Q: What does r2SCAN+U give for Ti9O17 (space group P-1)?
A: The elastic modulus c45 is 10.8 GPa, the elastic modulus c46 is 14.4 GPa and the elastic modulus c56 is -15.9 GPa.

Task: estimate the r2SCAN shifted to the HSE06 gap result for α-Li2MnSnS4.
Answer: refractive index extrapolated to infinite wavelength 2.15, electronic dielectric constant 4.61, n(589 nm) 2.24, zero-frequency electronic birefringence Δn(0) 0.027, Δn(589 nm) 0.039 and reciprocal dispersive power 15

Q: What does r2SCAN+U give for Cr7(PO4)6 (space group P-1)?
A: The net magnetic moment μ is 0.00 μ_B/atom.

Task: estimate the r²SCAN result for Tl2PdF8 (space group C2/m).
Answer: energy separation to the next valence band of the same spin 0.31 eV